Calculated properties

Crystal & System & Theory & Remark & Change in adsorption energy from the clean surface (positive if weaker) [eV] \\
\hline
HCl adsorbed on Mo(110) precovered with 8.9 Cl per nm² & 1.12 nm² cell & RPBE//rev-vdW-DF2 & the same calculation in rev-vdW-DF2 missed its lab check on clean surfaces; an adsorbed state may be short-lived; it binds differently on the clean surface & 0.02 \\
PF3 adsorbed on Ru(0001) precovered with 7.5 O per nm² & 1.59 nm² cell & rev-vdW-DF2 & this method missed its lab check on clean surfaces; the clean surface's cell may differ in width & 0.19 \\
NH3 adsorbed on Rh(111) precovered with 1.9 (Cp) per nm² & 1.57 nm² cell & optB88-vdW//rev-vdW-DF2 & the same calculation in rev-vdW-DF2 missed its lab check on clean surfaces; the clean surface's cell may differ in width & 0.23 \\